With r2SCAN+rVV10, we obtain for the band of the Si-O stretch of O bonded to Si and Y (the higher in wavenumber of 2 such; one mode per cell) at the reacting site after the step Y-O-H* + HfCl4 → Y-O-HfCl3* + HCl (earlier: YCp3 binds at O-H and loses Cp as CpH, then H2O replaces the grafted group's Cp with OH, releasing CpH (twice)) on hydroxylated (101) face of α-cristobalite SiO$_{2}$ with 4.9 OH nm⁻² present as single silanols (in-plane cell area of 1.6 nm²) (remark: such values missed their lab check in r2SCAN+rVV10; one OH had gained or lost an atom beforehand, which the equation doesn't show; the product may have lower forms) a harmonic wavenumber of 1085 cm-1 and a harmonic wavenumber with D in place of H of 1084 cm-1.